First-principles data

When MoGeSi (space group I4mm) is calculated with PBEsol, the volume is 14 Å^3/atom. When a neutral O vacancy (4-fold site) in HAlO2 (space group Cmc21) (32-atom cell) is calculated with rev-vdW-DF2, the calculated largest spacing between adjacent energy levels near the Fermi level is 3.368 eV and the calculated E_gap (HOMO-LUMO) is 3.368 eV. When an ordered Sn0.25Si0.75(11-20) slab (space group #160) (4.1 Å thick hydrogen-passivated film) is calculated with PBE, the z_max − z_min of the non-H nuclei in the slab is 2.142 Å and the minimum pair distance r_min (H atoms omitted) is 2.353 Å. We ran SCAN on a 2D form of GeSSe (remark: doubtful) and found that its conduction band minimum below the vacuum level is 6.0 eV.